First-principles data

NbRhCuIn in F-43m, (110) surface, 8.9 Å film by r²SCAN+rVV10 → surface formation energy 2.03 J m⁻²
ThSi2-type YSi2 in I41/amd by GGA-PBEsol → mean density of states in a window of roughly ±0.2 eV centred on E<sub>F</sub> 0.409 states/eV per atom
Au<sub>4</sub>Cu in I4/mmm, (101)-oriented surface, 11.3 Å thin film by r²SCAN → mean density of states in a window of roughly ±0.2 eV centred on E<sub>F</sub> 0.282 states/eV per atom
In5Ga3P3As5 in Pmm2, neutral As-on-In antisite (next to 2 As and 2 P), 32-atom cell, from the pure elements by HSE (remark: doubtful: it includes the strain energy of another functional's geometry) → defect formation enthalpy ΔH<sub>f</sub> 2.17 eV
TaW2Mo8 in C2/m by GGA-PBEsol → bulk modulus B 283 GPa
Si7C4Ge3 in P1, neutral Li interstitial, 28-atom cell, from the pure elements by HSE (remark: doubtful: it includes the strain energy of another functional's geometry) → defect formation enthalpy ΔH<sub>f</sub> 1.01 eV
rhombohedral perovskite BiAlO<sub>3</sub>, point defect Pt<sub>Bi</sub>, substituted fraction x = 1/8 by HSE → lattice parameter a 5.339 Å, length of lattice vector c 13.35 Å, relative change in volume per atom -1.092 %
CdAlSbSe in R3m, (11-20)-oriented surface, 10.8 Å thin film by r²SCAN+D4 → calculated band gap E<sub>g</sub> 1.60 eV